Q: What does r2SCAN+rVV10 give for Bi$_5$Zr$_3$Cs (#191)?
A: The net magnetic moment μ is 0.0 Bohr magnetons per atom.

Task: estimate the r2SCAN result for GaPd$_6$O$_8$ (#225).
Answer: modulus of rigidity 33 GPa and Young's modulus E 91 GPa

Q: What does r2SCAN, against HSE06's band edges give for interstitial Cl in CaHf2GeO7 (Cmcm)?
A: The donor transition level below the conduction band minimum is 3.94 eV, the acceptor energy level E$_A$ measured from the top of the valence band is 2.19 eV and the deepest defect transition level, from the nearer of the VBM and CBM is 2.19 eV.

Q: What does r2SCAN give for MnScTiO4 (Imma)?
A: The formation energy per atom is -3.0 eV/atom.

Q: What does r2SCAN give for CuZr$_2$Sb$_3$ (#115)?
A: The formation energy per atom is -0.5 eV/atom.

Q: What does HSE06 give for Al$_6$Mg$_2$CaO$_{12}$ (#174)?
A: The calculated smallest direct gap is 5.16 eV, the ρ is 3.97 g/cc and the energy above the lowest-energy combination of other phases is 76 meV per atom.

Task: estimate the r2SCAN result for KMg$_3$PdAs$_3$O$_{12}$ (#15).
Answer: formation energy per atom -2.0 eV/atom

Q: What does r2SCAN+rVV10 give for Th$_8$EuPb$_7$Cl$_{48}$ (#147) (remark: the magnetic order is undecided)?
A: The largest atomic magnetic moment is 6.84 μB, the volume magnetization μ$_{0M}$ is 0.04 T and the energy of the lowest non-ferromagnetic order relative to the ferromagnetic state is 0.0 meV per magnetic atom.